* individual iron atom adsorbed on Si(111) whose outermost atoms are each terminated by one hydrogen atom, not restricted to non-reactive adsorption: rev-vdW-DF2 (remark: the same calculation in r2SCAN+rVV10 missed its lab check; an atom lies within the surface; it reacts with the surface, and a lower structure may well be missing) energy released on adsorbing a free atom from vacuum (positive if exothermic) 3.33 eV